crystal  system  functional  remark  result
reaction HCOOH* → HCOO* + H* on Ru(10$\bar{1}$5) precovered with 1.2 DMBD per nm²  1.69 nm² cell, dmbd: 2,3-dimethylbutadiene  harmonic transition-state theory on r2SCAN+rVV10//rev-vdW-DF2  the same calculation in rev-vdW-DF2 missed its lab check on clean surfaces' barriers; an adsorbed state may be short-lived  log10 k$_{f}$(200 °C) in s⁻¹ 9.7; log10 k$_{f}$(300 °C) in s⁻¹ 10.4; log10 k$_{f}$(400 °C) in s⁻¹ 11.0
the reaction Al(C2H5)Cl* → AlCl* + C2H5* on Al-terminated NiAl(100)  -  harmonic transition-state theory on r2SCAN+rVV10//rev-vdW-DF2  the same calculation in rev-vdW-DF2 missed its lab check on barriers  log10 k$_{f}$(200 °C) in s⁻¹ 8.2; log10 k$_{f}$(300 °C) in s⁻¹ 8.9; log10 k$_{f}$(400 °C) in s⁻¹ 9.4; log10 of the reverse rate constant in s⁻¹ at 300 °C, per site at unit coverages 4.0
reaction HfCp2(NH)Cl* → Hf(HCl)Cp2N* on Hf/N-terminated HfN(100)  -  harmonic transition-state theory on rev-vdW-DF2  this method missed its lab check on barriers; the barrier may be far too high, as the path may not begin at the reactant's lowest pose; the path's real top is probably higher; probably too high; only an estimate, as no saddle converged; a reactant or product has no intact minimum  log10 k$_{f}$(200 °C) in s⁻¹ -23.8; log10 k$_{f}$(300 °C) in s⁻¹ -16.9; log10 k$_{f}$(400 °C) in s⁻¹ -12.0
reaction Mo(CH2CHCH2)Cp(CO)2* + O* → Mo(CH2CCH2)Cp(CO)2* + OH* on Mo(321)  -  harmonic transition-state theory on RPBE//rev-vdW-DF2  an adsorbate's ring lies on the surface, and has nearly left its metal; the barrier may be far too high, as the path may not begin at the reactant's lowest pose; only an estimate, as no saddle converged  200 °C forward rate constant per site at unit coverages, log10(k/s⁻¹) -1.3; 300 °C forward rate constant per site at unit coverages, log10(k/s⁻¹) 1.4; 400 °C forward rate constant per site at unit coverages, log10(k/s⁻¹) 3.3
reaction Al(CH3)* → Al* + CH3* on Al-terminated Al3Ta(110) precovered with 17.2 Al per nm²  surface cell area 1.4 nm²  harmonic transition-state theory on rev-vdW-DF2  this method missed its lab check on clean surfaces' barriers; the saddle has no imaginary mode on a rigid slab  log10 k$_{f}$(200 °C) in s⁻¹ 3.6; log10 k$_{f}$(300 °C) in s⁻¹ 5.0; log10 k$_{f}$(400 °C) in s⁻¹ 5.9
the reaction iPr-amd* → CH3CH(CH3)NCCH3* + CH3CH(CH3)N* on Ni/Si-terminated NiSi(010) (axes b < a < c)  iPr-amd: N,N'-diisopropylacetamidinate  harmonic transition-state theory on rev-vdW-DF2  this method missed its lab check on barriers  log10 k$_{f}$(200 °C) in s⁻¹ 4.7; log10 k$_{f}$(300 °C) in s⁻¹ 6.1; log10 k$_{f}$(400 °C) in s⁻¹ 7.1; log10 of the reverse rate constant in s⁻¹ at 300 °C, per site at unit coverages -2.0
scission of surface-bound Co(CH$_{2}$CHCH)(CO)$_{3}$ into surface-bound Co(CO)$_{3}$ and CH$_{2}$CHCH on the Co/Si termination of CoSi$_{2}$(110)  -  harmonic transition-state theory on RPBE//rev-vdW-DF2  further bonds break past the saddle  log10 k$_{f}$(200 °C) in s⁻¹ 11.6; log10 k$_{f}$(300 °C) in s⁻¹ 12.0; log10 k$_{f}$(400 °C) in s⁻¹ 12.2; log10 of the reverse rate constant in s⁻¹ at 300 °C, per site at unit coverages -2.5
the reaction Rh(cyclo[CCHCHCHCH])(C2H4)2* → Rh(C2H4)2* + cyclo[CCHCHCHCH]* on Si-terminated MnP-type RhSi(011) (axes b < a < c)  -  harmonic transition-state theory on RPBE//rev-vdW-DF2  an adsorbate's ring lies on the surface, and has nearly left its metal; the saddle has no imaginary mode on a rigid slab; the barrier may be too low, as DFT didn't follow the whole path  log10 k$_{f}$(200 °C) in s⁻¹ 2.9; log10 k$_{f}$(300 °C) in s⁻¹ 4.5; log10 k$_{f}$(400 °C) in s⁻¹ 5.7
the reaction SiH3CH3* → SiH2CH3* + H* on Co/Si-terminated CoSi(100) precovered with 6.8 CH3 per nm²  1.17 nm² cell  harmonic transition-state theory on RPBE//rev-vdW-DF2  the layer rearranges into a higher form than its reference, and a lower one may exist; the reactant is unbound in this method, so this means little  log10 k$_{f}$(200 °C) in s⁻¹ 12.0; log10 k$_{f}$(300 °C) in s⁻¹ 12.3; log10 k$_{f}$(400 °C) in s⁻¹ 12.6
the reaction SiCl2* → SiCl* + Cl* on Si-terminated Mo3Si(110) precovered with 11.8 O per nm²  1.35 nm² cell  harmonic transition-state theory on RPBE//rev-vdW-DF2  the surface itself rearranges; the layer rearranges into a higher form than its reference, and a lower one may exist; the layer has a lower arrangement that the search missed; the saddle has no imaginary mode on a rigid slab  log10 k$_{f}$(200 °C) in s⁻¹ 5.7; log10 k$_{f}$(300 °C) in s⁻¹ 6.8; log10 k$_{f}$(400 °C) in s⁻¹ 7.6
reaction SiH4* + F* → SiH3* + HF* on Si-terminated PtSi(011) (axes b < a < c) precovered with 5.1 F per nm²  surface cell area 1.58 nm²  harmonic transition-state theory on optB88-vdW//rev-vdW-DF2  the same calculation in rev-vdW-DF2 missed its lab check on clean surfaces' barriers; it may split as it lands; the surface itself rearranges; the barrier may be too high, as the path starts above the reactants' lowest state  200 °C forward rate constant per site at unit coverages, log10(k/s⁻¹) -9.7; 300 °C forward rate constant per site at unit coverages, log10(k/s⁻¹) -5.9; 400 °C forward rate constant per site at unit coverages, log10(k/s⁻¹) -3.2
(CH3)2NNH2* dissociation into N(CH3)2* and NH2* on F-precovered Rh(111) (9.9 F/nm²)  1.01 nm² cell  harmonic transition-state theory on optB88-vdW//rev-vdW-DF2  the same calculation in rev-vdW-DF2 missed its lab check on clean surfaces' barriers; the barrier may be too high, as the path starts above the reactants' lowest state; may be too fast, as any rise to the separated fragments isn't counted  log10 k$_{f}$(200 °C) in s⁻¹ -1.4; log10 k$_{f}$(300 °C) in s⁻¹ 1.0; log10 k$_{f}$(400 °C) in s⁻¹ 2.6
reaction Si$_{3}$H$_{8}$* + Cl* → SiH$_{3}$SiH$_{2}$SiH$_{2}$* + HCl* on Si-terminated NbSi$_{2}$(10$\bar{1}$2) precovered with 9.1 Cl per nm²  surface cell area 1.53 nm²  harmonic transition-state theory on RPBE//rev-vdW-DF2  the surface itself rearranges; an adsorbed state may be short-lived; it may split as it lands; the layer rearranges into a higher form than its reference, and a lower one may exist; the layer has a lower arrangement that the search missed; the barrier may be too high, as the path starts above the reactants' lowest state; the search may have missed a lower arrangement of the layer; may include a further rebuilding of the surface  200 °C forward rate constant per site at unit coverages, log10(k/s⁻¹) -23.2; 300 °C forward rate constant per site at unit coverages, log10(k/s⁻¹) -17.2; 400 °C forward rate constant per site at unit coverages, log10(k/s⁻¹) -12.9
surface reaction SiH$_{3}$CH$_{3}$_ad → SiH$_{2}$CH$_{3}$_ad + H_ad on Si-terminated NiSi$_{2}$(111) in the presence of 9.5 coadsorbed Cl per nm²  surface cell area 1.15 nm²  harmonic transition-state theory on rev-vdW-DF2  this method missed its lab check on clean surfaces' barriers; the surface itself rearranges; the layer rearranges into a higher form than its reference, and a lower one may exist  log10 k$_{f}$(200 °C) in s⁻¹ -6.4; log10 k$_{f}$(300 °C) in s⁻¹ -3.3; log10 k$_{f}$(400 °C) in s⁻¹ -1.2; log10 of the reverse rate constant in s⁻¹ at 300 °C, per site at unit coverages 5.0; log10 of the unblocked reaction probability per gas-surface encounter at 300 °C (no blocking by the layer) -16.3
CH$_{2}$OH* → HCHO* + H* on D0₂₃-ZrAl$_{3}$(110), Al-terminated  -  harmonic transition-state theory on RPBE//rev-vdW-DF2  -  log10 k$_{f}$(200 °C) in s⁻¹ 4.5; log10 k$_{f}$(300 °C) in s⁻¹ 5.9; log10 k$_{f}$(400 °C) in s⁻¹ 6.9; log10 of the reverse rate constant in s⁻¹ at 300 °C, per site at unit coverages 1.8
surface step SiI$_{2}$OH* → SiI$_{2}$* + OH* on molybdenum/silicon-terminated tetragonal MoSi$_{2}$(110)  -  harmonic transition-state theory on r2SCAN+rVV10//rev-vdW-DF2  the same calculation in rev-vdW-DF2 missed its lab check on barriers  log10 k$_{f}$(200 °C) in s⁻¹ 0.6; log10 k$_{f}$(300 °C) in s⁻¹ 2.6; log10 k$_{f}$(400 °C) in s⁻¹ 3.9; log10 of the reverse rate constant in s⁻¹ at 300 °C, per site at unit coverages 8.9
Langmuir–Hinshelwood step HI* + F* → HF* + I* on the (111) surface of Ir precovered with 13.6 F per nm²  surface cell area 1.03 nm²  harmonic transition-state theory on r2SCAN+rVV10//rev-vdW-DF2  the same calculation in rev-vdW-DF2 missed its lab check on clean surfaces' barriers; an adsorbed state may be short-lived; the path may rise further; only an estimate, as no saddle converged; may be too fast, as any rise to the separated fragments isn't counted  200 °C forward rate constant per site at unit coverages, log10(k/s⁻¹) 13.0; 300 °C forward rate constant per site at unit coverages, log10(k/s⁻¹) 13.1; 400 °C forward rate constant per site at unit coverages, log10(k/s⁻¹) 13.1
Al(iPr-amd)I2* -> AlI$_{2}$* + iPr-amd* on the Al-terminated (10$\bar{1}$1) surface of Ni$_{2}$Al$_{3}$  iPr-amd: N,N'-diisopropylacetamidinate  harmonic transition-state theory on optB88-vdW//rev-vdW-DF2  the same calculation in rev-vdW-DF2 missed its lab check on barriers; the barrier may be far too high, as the path may not begin at the reactant's lowest pose; only an estimate, as no saddle converged  log10 k$_{f}$(200 °C) in s⁻¹ 3.2; log10 k$_{f}$(300 °C) in s⁻¹ 5.2; log10 k$_{f}$(400 °C) in s⁻¹ 6.6; log10 of the reverse rate constant in s⁻¹ at 300 °C, per site at unit coverages 0.8; log10 of the reaction probability per gas-surface collision at 300 °C 0.0
reaction Al(CH3CH(CH2)CH3)3* → Al(CH3CH(CH2)CH3)2* + CH3CH(CH2)CH3* on Al/Cu-terminated η2-CuAl(001) (axes b < c < a)  -  harmonic transition-state theory on optB88-vdW//rev-vdW-DF2  the same calculation in rev-vdW-DF2 missed its lab check on barriers; a pose with a barely broken bond is lower  log10 k$_{f}$(200 °C) in s⁻¹ 10.7; log10 k$_{f}$(300 °C) in s⁻¹ 11.0; log10 k$_{f}$(400 °C) in s⁻¹ 11.2
CH$_{3}$CHNH(a) → CH$_{3}$CNH(a) + H(a) on the Pt(111) facet  -  harmonic transition-state theory on r2SCAN+rVV10//rev-vdW-DF2  the same calculation in rev-vdW-DF2 missed its lab check on barriers  log10 k$_{f}$(200 °C) in s⁻¹ 7.4; log10 k$_{f}$(300 °C) in s⁻¹ 8.6; log10 k$_{f}$(400 °C) in s⁻¹ 9.4; log10 of the reverse rate constant in s⁻¹ at 300 °C, per site at unit coverages 2.3; log10 of the reaction probability per gas-surface collision at 300 °C 0.0
N–H scission of adsorbed N,N'-dimethylacetamidine to adsorbed N,N'-dimethylacetamidinate and adsorbed H on Al/Ru-terminated RuAl(110)  HMe-amd: N,N'-dimethylacetamidine, Me-amd: N,N'-dimethylacetamidinate  harmonic transition-state theory on rev-vdW-DF2  this method missed its lab check on barriers  log10 k$_{f}$(200 °C) in s⁻¹ 6.6; log10 k$_{f}$(300 °C) in s⁻¹ 8.0; log10 k$_{f}$(400 °C) in s⁻¹ 9.0; log10 of the reverse rate constant in s⁻¹ at 300 °C, per site at unit coverages 2.4; log10 of the reaction probability per gas-surface collision at 300 °C 0.0
*Si$_{3}$H$_{8}$ + *F → *SiH$_{3}$SiH$_{2}$SiH$_{2}$ + *HF on tetragonal WSi$_{2}$(112), Si-terminated, with 14.5 F/nm² preadsorbed  surface cell area 1.24 nm²  harmonic transition-state theory on RPBE//rev-vdW-DF2  the surface itself rearranges; the layer rearranges into a lower form than its reference; the layer has a lower arrangement that the search missed; may include a further rebuilding of the surface  200 °C forward rate constant per site at unit coverages, log10(k/s⁻¹) -10.0; 300 °C forward rate constant per site at unit coverages, log10(k/s⁻¹) -6.2; 400 °C forward rate constant per site at unit coverages, log10(k/s⁻¹) -3.5
TiCl$_{4}$* → TiCl$_{3}$* + Cl* on Si/Ti-terminated Ti$_{5}$Si$_{3}$(0001)  -  harmonic transition-state theory on optB88-vdW//rev-vdW-DF2  the same calculation in rev-vdW-DF2 missed its lab check on barriers; the program warned about an electronic state; it probably has a faster way to split  log10 k$_{f}$(200 °C) in s⁻¹ 11.5; log10 k$_{f}$(300 °C) in s⁻¹ 11.6; log10 k$_{f}$(400 °C) in s⁻¹ 11.8; log10 of the reverse rate constant in s⁻¹ at 300 °C, per site at unit coverages -7.3; log10 of the reaction probability per gas-surface collision at 300 °C 0.0
*SiF$_{3}$CH$_{3}$ → *SiF$_{2}$CH$_{3}$ + *F on Mo$_{5}$Si$_{3}$(110) (Si-terminated)  -  harmonic transition-state theory on rev-vdW-DF2  this method missed its lab check on barriers  log10 k$_{f}$(200 °C) in s⁻¹ 1.4; log10 k$_{f}$(300 °C) in s⁻¹ 3.1; log10 k$_{f}$(400 °C) in s⁻¹ 4.4; log10 of the reverse rate constant in s⁻¹ at 300 °C, per site at unit coverages 2.6; log10 of the reaction probability per gas-surface collision at 300 °C -9.9